DFT results

hydrogen interstitial near the heterointerface of an amorphous HfO₂ film on amorphous InGaZn₄O₇, depth of 1.1 Å in amorphous InGaZn₄O₇ from interface 1, 1 O neighbor(s) in charge state +1, 1 Hf and 1 Zn neighbor(s) in charge state -1; TASK (remark: one site in one model; one charge is only metastable; the glass itself may hold the carrier; the same calculation in HSE06 missed its lab check); transition level above valence band of amorphous InGaZn4O7 (+1/-1) 2.50 eV
a-SiC:H (42 at.% H, Si₄₀C₄₄H₆₀), one He atom, in a ring of 9 Si and 9 C atoms at the bottleneck of a single cell, with a closest contact of 1.94 Å (He–H), centered 1.66 Å from the nearest atom in the unperturbed amorphous structure; r2SCAN+rVV10 (remark: the glass is a bond-switching model); length of the hop over the barrier 4.7 Å; largest net move of an atom of the glass in the hop over the barrier 0.3 Å; barrier of that single hop from its shallower side (at coarser settings) 0.45 eV; barrier of that single hop from its deeper side (at coarser settings) 0.62 eV
adlayer of Me-amd on Si-terminated IrSi(011) (axes b < a < c), 1.57 nm² cell, Me-amd: N,N'-dimethylacetamidinate; rev-vdW-DF2; work function (0.6 per nm²) 3.83 eV; mean Bader charge per adsorbate (0.6 per nm²) -0.83 e; work function (1.3 per nm²) 3.08 eV; mean Bader charge per adsorbate (1.3 per nm²) -0.86 e; work function (1.9 per nm²) 2.58 eV; mean Bader charge per adsorbate (1.9 per nm²) -0.89 e
bare amorphous HfO₂ surface, MoCl5 adsorbed, lateral cell area 1.19 nm², under 10 Pa of gas; transition-state theory on optB88-vdW//r2SCAN+rVV10 (remark: not checked against measurements; one patch of a glass that a learned potential made); log10 of the equilibrium fractional coverage by the intact molecule, ignoring reactions (250 °C) 0.0
the gas-phase reaction Hf(NMe2)2(OiPr)2 → Hf(NMe2)2(OiPr) + OiPr; PBE0-D3(BJ) (remark: not checked against measurements); bond dissociation enthalpy at 298 K 485.4 kJ/mol; reaction entropy at 298 K and 1 bar 183 J/(mol K)
CH₃NHCHCH₂ adsorbed on the Co(0001) surface; rev-vdW-DF2 (remark: this method missed its lab check); adsorption energy (negative if bound) -1.51 eV; formation energy (against CH4(g), NH3(g) and H2(g)) 2.09 eV
reaction Rh(MeCp)(chd)* + O* → Rh(cyclo[CH2CHCHCHCHCH])(MeCp)* + OH* on Rh(111), chd: 1,3-cyclohexadiene; harmonic transition-state theory on rev-vdW-DF2 (remark: this method missed its lab check on barriers); log10 of the forward rate constant in s⁻¹ (200 °C, per site at unit coverages) 0.8; log10 of the forward rate constant in s⁻¹ (300 °C, per site at unit coverages) 2.8; log10 of the forward rate constant in s⁻¹ (400 °C, per site at unit coverages) 4.3; log10 of the backward rate constant in s⁻¹ (300 °C, per site at unit coverages) -14.6
Sc-doped polar orthorhombic (Pca2_1) ZrO₂ with Sc on 6.25% of cation sites, compensating vacancies on 1.56% and uncompensated vacancies on 1.56% of the O sites, σ = 0, single SQS configuration, Zr₃₀Sc₂O₆₂; hybrid DFT (HSE06) (remark: not checked against measurements); mean static permittivity (at fixed strain) 24.9; mean optical permittivity 4.80; static permittivity along the long axis a (at fixed strain) 20.8; static permittivity along b (at fixed strain) 26.0; static permittivity along the polar axis c (at fixed strain) 27.9